diamond cubic Si, V_Si-C_Si pair, charge -1, spin 1/2, about Cs symmetry, nucleus: Si with 3 Si at 2.33 to 2.34 Å, with the most spin | r²SCAN on HSE06 geometries (remark: the isotropic part lacks core polarization) | isotropic hyperfine interaction with the ²⁹Si nucleus -328 MHz | silicon-29 dipolar hyperfine coupling constant (A∥ − A_iso)/2 -56.1 MHz